First-principles data

amorphous P5Te49Se46; r2SCAN+rVV10 (remark: a learned potential made the glass); mass density 5.055 g/cm3; Young's modulus (Y) 16.5 GPa; average atomic coordination 2.18; mean bond length 2.589 Å; per-atom formation energy 0.0906 eV atom⁻¹
amorphous Hf65Al35 oxide; r2SCAN+rVV10 (remark: a learned potential made the glass); mass density 7.683 g/cm3; Young's modulus (Y) 156 GPa; average coordination number of the cations 5.75; mean bond length 2.020 Å; per-atom formation energy -3.56 eV atom⁻¹
amorphous Ge18Si6Te30.4Se45.6; a learned potential; mass density 4.376 g/cm3; atomic density (N) 29.42 atoms/nm³; average coordination number Z 2.512
amorphous Ge40S48Se12; r2SCAN+rVV10 (remark: a learned potential made the glass); mass density 3.363 g/cm3; Young's modulus (Y) 22.1 GPa; average atomic coordination 2.77; mean bond length 2.301 Å; per-atom formation energy -0.226 eV atom⁻¹
amorphous Si0.68Y0.2Al0.12O0.566N0.849; r2SCAN+rVV10 (remark: a learned potential made the glass); mass density 3.440 g/cm3; Young's modulus (Y) 160 GPa; average coordination number of the cations 4.48; mean bond length 1.917 Å; per-atom formation energy -2.00 eV atom⁻¹
amorphous Si25Te75; r2SCAN+rVV10 (remark: a learned potential made the glass); mass density 4.727 g/cm3; Young's modulus (Y) 17.0 GPa; average atomic coordination 2.54; mean bond length 2.595 Å; per-atom formation energy 0.0399 eV atom⁻¹
amorphous Ge8Te60S32; r2SCAN+rVV10 (remark: a learned potential made the glass); mass density 4.717 g/cm3; Young's modulus (Y) 17.6 GPa; average atomic coordination 2.27; mean bond length 2.558 Å; per-atom formation energy 0.0334 eV atom⁻¹
amorphous Ge15Sb22Te50Se13; r2SCAN+rVV10 (remark: a learned potential made the glass); mass density 5.548 g/cm3; Young's modulus (Y) 21.8 GPa; average atomic coordination 2.67; mean bond length 2.748 Å; per-atom formation energy -0.0249 eV atom⁻¹